Q: What does RPBE give for vacancy-assisted diffusion of substitutional Si on Co sites in hcp cobalt (path: the lowest for long-range travel within one plane) (remark: a rival form or path lies close; this method missed its lab check)?
A: The lowest principal value of the migration dipole tensor, P_saddle − ⟨P_ground⟩ with the ground state averaged over its orientations (positive when it dilates the lattice) is -0.7 eV, the intermediate principal value of the saddle-point elastic dipole tensor relative to the orientation-averaged ground state (positive = expansive) is 0.9 eV and the largest eigenvalue of ΔP_ij = P_ij(saddle) − ⟨P_ij(ground state)⟩ averaged over orientations (positive for lattice expansion) is 5.3 eV.

Q: What does ωB97M-V//ωB97X-D3(BJ) give for gaseous Ir(PF3)4 (name: tetrakis(trifluorophosphine)iridium)?
A: The P 3p character of the vertically ionized orbital is 34 %, the Ir 5d character of the vertically ionized orbital is 23 %, the P 3s character of the vertically ionized orbital is 16 %, the F 2p character of the vertically ionized orbital is 12 %, the hole-orbital weight outside the occupied free-atom shells (vertical ionization) is 13 % and the root-mean-square radius of the orbital emptied on vertical ionisation is 2.0 angstrom.

Q: What does binary-encounter-Bethe (BEB) theory on Hartree-Fock orbitals with an ωB97M-V threshold give for gaseous MoCl2Br2 (name: dibromodichloromolybdenum) (remark: not checked against measurements; Hartree-Fock's electronic state may differ from DFT's)?
A: The Maxwellian-averaged ionization rate coefficient at an electron temperature of 2 eV is 4.2e-16 m³/s, the Maxwellian-averaged ionization rate coefficient at an electron temperature of 3 eV is 3.5e-15 m³/s, the Maxwellian-averaged ionization rate coefficient at an electron temperature of 5 eV is 2.4e-14 m³/s and the Maxwellian-averaged ionization rate coefficient at an electron temperature of 10 eV is 1.2e-13 m³/s.

Task: estimate the RPBE ΔSCF on r²SCAN+rVV10 geometries result for a surface Al atom (bonded to 6 Ni and 4 Al, and to O of the adsorbate; 0.1 Å above the adsorbate-free surface's top heavy atom) beside intact adsorbed H2O2 on clean NiAl(110) (areal coverage of 1.08 per square nanometer) (remark: its lab check passed, but had no case like this; at best metastable, as a reacted form is lower).
Answer: Al 2p3/2 BE shift from the substrate signal 0.32 eV

Task: estimate the r²SCAN-D4//ωB97X-D3(BJ) result for the gas-phase protolysis Ru(CH3)Cp(CO)2 + HI → RuCpI(CO)2 + CH4 (remark: the same calculation in ωB97M-V missed its lab check on transition metals' reaction enthalpies).
Answer: H(products) − H(reactants) at 298 K -141.2 kJ mol⁻¹

Q: What does DFT (r2SCAN) give for an O atom (bonded to 1 Ga and 3 Zn; to 1 Ga and 2 Zn without the defect; 2.62 Å from the defect) at an O vacancy holding one H (charge -1; as H on metal; the missing O was bonded to 2 Ga and 1 Zn; nearest metals In at 2.0 Å, In at 2.1 Å, In at 2.4 Å, Ga at 2.8 Å and Ga at 3.5 Å) in amorphous InGaZnO4 (remark: not checked against measurements; a learned potential made the glass; it may ionize in a larger cell; metals trap two of the electrons, and in HSE06 such forms are almost never as stable as charge +1; without the cell's charged background, about 0.2 eV higher per unit of positive charge; with the core hole its sign may differ)?
A: The initial-state O 1s binding energy relative to the average for oxygen in the defect-free film is -0.21 eV and the initial-state ΔBE(O 1s) vs. the same atom without the defect is 0.46 eV.

Task: estimate the DFT (PBEsol) result for monoclinic (P21/c) HfO2 with N on 3.12% of the anion sites and F on 3.12% of the anion sites (fully relaxed Hf32O60N2F2 supercell) (remark: not checked against measurements).
Answer: average high-frequency dielectric constant ε_∞ 4.98

Task: estimate the r²SCAN+rVV10//rev-vdW-DF2 result for CHCHCHCHC* → CHCHCH* + CHC* over the Si-terminated (011) facet of PtSi (b < a < c) (remark: the same calculation in rev-vdW-DF2 missed its lab check; the surface itself rearranges).
Answer: intrinsic activation energy of the surface step, from the adsorbed reactant 1.71 eV